[r2SCAN meta-GGA] low-density amorphous InGaZnO4 (4.75 g/cm³), O atom (bonded to 1 In and 3 Zn; 3.09 Å from the defect) at an O vacancy (charge 0; the missing O was bonded to 1 Ga and 2 Zn; nearest metals Ga at 1.5 Å, Zn at 1.7 Å, Zn at 2.8 Å, In at 3.1 Å and Ga at 3.6 Å) (remark: not checked against measurements; a learned potential made the glass; with the core hole its sign may differ): initial-state O 1s binding-energy shift (relative to its element's mean in the defect-free film) = 0.01 eV, initial-state O 1s binding-energy shift (relative to the same atom without the defect) = -0.03 eV